According to r²SCAN+rVV10, a rearranged form of fluorinated β-Ga2O3(010), with terminal F and bridging F, after replacing 1.5 O per nm² by 2 F each (1.37 nm² cell) has a mean Bader charge before the modification (surface Ga bonded to 1 F of the added atoms) of 2.05 e, a mean Bader charge after the modification (surface Ga bonded to 1 F of the added atoms) of 2.10 e, a mean length of the intact back bonds to F, O before the modification (surface Ga bonded to 1 F of the added atoms) of 1.957 Å and a mean length of the intact back bonds to F, O after the modification (surface Ga bonded to 1 F of the added atoms) of 1.958 Å. According to rev-vdW-DF2, the reaction Ru(cymene)(chd)* + O* → Ru(cyclo[C(CH(CH2)(CH3))CHCHC(CH3)CHCH])(chd)* + OH* on Ru(10-15) (chd: 1,3-cyclohexadiene, cymene: p-cymene) (remark: close to its periodic image, so may depend on the cell's size; the barrier may be far too high, as the path may not begin at the reactant's lowest pose) has a C-H distance in the transition state (breaking bond) of 1.39 Å, a H-O distance in the transition state (forming bond) of 1.24 Å, a magnitude of the transition state's imaginary frequency (rigid slab) of 1491 cm-1, a net Bader charge on the adsorbate in the transition state of -1.35 e and a zero-point correction to the forward barrier of -0.21 eV. According to scalar-relativistic PBE0, the isolated neutral Ne–Xe diatomic system (lowest electronic state found, relative to the separate atoms) (remark: the same calculation in r2SCAN missed its lab check on noble gases' repulsion below 80 eV) has an interaction energy (3 Å apart) of 0.084 eV and an interaction energy (3.25 Å apart) of 0.026 eV. At the r²SCAN ΔSCF level, a Zn atom (neighbours O at 1.92, 1.96 and 1.97 Å; H at 1.78 Å; nearest metal Ga at 2.97 Å; 1.78 Å from the defect) at an O vacancy holding one H (charge +1; as H on metal; the missing O was bonded to 2 In and 2 Zn; nearest metals Zn at 2.0 Å, Zn at 2.0 Å, In at 2.1 Å, Zn at 3.2 Å and Ga at 3.3 Å) in InGaZnO4 quenched into the amorphous state at 270 K ps⁻¹ (remark: not checked against measurements; a learned potential made the glass; includes a lasting rearrangement of the glass; without the cell's charged background, about 0.2 eV higher per unit of positive charge) shows a core-level Zn 2p binding-energy shift (relative to its element's mean in the defect-free film) of -0.08 eV.